First-principles data

- Al1 Se3 Sr1 Te1 Tl1 [Aem2]: r2SCAN me* 0.18 m0
- Nb4 S5 Se3 [Cm]: rVV10 lowest zone-centre optic mode frequency (negative when imaginary) 109.0 cm⁻¹
- tantalum palladium antimonide Ta2PdSb3 [P-4m2]: r2SCAN N(E) within ~0.2 eV of EF 0.635 states/eV per atom
- Br2 Sr2 Te1 [R-3m], uniaxial strain ∥ [0001]: +2.25%: HSE06+D3 calculated smallest direct gap 3.997 eV, E(ε) − E(0) 0.615 meV/atom, σ (uniaxial, tension positive) 0.264 GPa
- Mn4 S1 Se3 [Cm]: HSE06 (remark: not the ground state) total magnetic moment per atom 2.50 μ_B/atom
- CrCo4 [I4/m]: PET-OMat-S (machine-learned potential) average volume per atom 10.9 Å3/atom
- barium yttrium copper selenide BaYCuSe3 [Cmcm], -3% biaxial strain parallel to (001), zero out-of-plane strain: r2SCAN lowest zone-centre optic mode frequency (negative when imaginary) 52.51 cm⁻¹, orientationally averaged electronic relative permittivity εr,∞ 6.971, n∞ (orientational average) 2.640
- SnSi5 [P3m1]: HSE06 calculated smallest direct gap 1.099 eV, hole effective mass (harmonic mean over directions) 0.203 m0